Cs<sub>2</sub>BiF<sub>6</sub> (Fm-3m) | r2SCAN | formation energy: -2.61 eV per atom
HgRhSi2 (P4/nmm) | PBEsol | formation energy: -0.22 eV per atom
NbWCoCu (Pmm2) | WC (remark: doubtful: it includes the strain energy of another functional's geometry) | formation energy: 0.10 eV per atom
ZnBiAlSeTe<sub>3</sub> (P1) | r2SCAN (remark: doubtful: it includes the strain energy of another functional's geometry) | formation energy: -0.43 eV per atom
Sn<sub>2</sub>Pt<sub>3</sub>S<sub>4</sub>Se<sub>6</sub> (P3m1) | HSE06+D3(BJ) (remark: doubtful: it includes the strain energy of another functional's geometry) | formation energy: -0.47 eV per atom
CdGeSe (P3m1) | mBEEF (remark: doubtful: it includes the strain energy of another functional's geometry) | formation energy: 0.03 eV per atom
Sc<sub>2</sub>Pb (P4/nmm) | PET-MAD-S 1.6 (machine-learned potential) | formation energy: -0.52 eV per atom
CrSe (chromium monoselenide) (P6<sub>3</sub>/mmc) | vdW-DF-cx | formation energy: -0.25 eV per atom
CsNaMgCdBi<sub>2</sub> (Pmm2) | SCAN+rVV10 (remark: doubtful: it includes the strain energy of another functional's geometry) | formation energy: -0.43 eV per atom
Rb<sub>2</sub>CdGeTe<sub>4</sub> (I-42m) | r2SCAN | formation energy: -0.74 eV per atom
MoPt<sub>3</sub>Co<sub>2</sub> (P-6m2) | AM05 (remark: doubtful: it includes the strain energy of another functional's geometry) | formation energy: -0.03 eV per atom
BeZn5Te6 (P3m1) | r2SCAN | formation energy: -0.53 eV per atom
BaSbAsO<sub>6</sub> (P312) | PBEsol | formation energy: -1.94 eV per atom
PtPd<sub>2</sub>Ga (P4/mmm) | LDA | formation energy: -0.47 eV per atom
C<sub>18</sub>H<sub>10</sub>Se<sub>2</sub> (P2<sub>1</sub>/c) | HSE06+D3(BJ) | formation energy: 0.06 eV per atom
CuIrI<sub>6</sub> (C2/m) | PET-MAD-S 1.6 (machine-learned potential) (remark: doubtful: it includes the strain energy of another functional's geometry) | formation energy: -0.29 eV per atom
Nb<sub>3</sub>Ru<sub>4</sub>Cu (I4/mmm) | r2SCAN (remark: doubtful: it includes the strain energy of another functional's geometry) | formation energy: -0.28 eV per atom
LiGaSTe (Cc) | HSE06 | formation energy: -0.93 eV per atom
Cd<sub>3</sub>SbCl<sub>3</sub> (Pm) | vdW-DF3-opt2 | formation energy: -0.73 eV per atom
Sr3BiO6 (R-3) | r2SCAN | formation energy: -2.19 eV per atom
SrLaZn<sub>2</sub>Si<sub>2</sub> (P-3m1) | r2SCAN | formation energy: -0.63 eV per atom
K<sub>2</sub>Li<sub>2</sub>HfTe<sub>4</sub> (C2/m) | HSE06 | formation energy: -1.15 eV per atom
YZr<sub>2</sub>Al<sub>4</sub> (I4/mmm) | LDA (remark: doubtful: it includes the strain energy of another functional's geometry) | formation energy: -0.44 eV per atom
TiTa<sub>2</sub>Ge<sub>2</sub> (P4/mbm) | PBEsol | formation energy: -0.50 eV per atom
Sn<sub>2</sub>Si<sub>11</sub>C (Imm2) | r2SCAN | formation energy: 0.25 eV per atom
Lu<sub>3</sub>Sc<sub>3</sub>Al<sub>2</sub>N (Fmm2) | HSE06 | formation energy: -0.66 eV per atom
ScPd<sub>2</sub>Cd (Fm-3m) | TM | formation energy: -0.69 eV per atom
Pt3Te2 (R32) | r2SCAN | formation energy: -0.27 eV per atom
CsVSb (P4/nmm) | r2SCAN+rVV10 (remark: doubtful: it includes the strain energy of another functional's geometry) | formation energy: -0.20 eV per atom
Sn<sub>2</sub>GeS<sub>3</sub> (C2/c) | r2SCAN | formation energy: -0.30 eV per atom
Li<sub>2</sub>CdGeS<sub>3</sub>Se (Cm) | PBEsol+D3(BJ) (remark: doubtful: it includes the strain energy of another functional's geometry) | formation energy: -0.86 eV per atom
Ga<sub>3</sub>PAs<sub>2</sub> (P-3m1) | PBEsol+D3 | formation energy: -0.09 eV per atom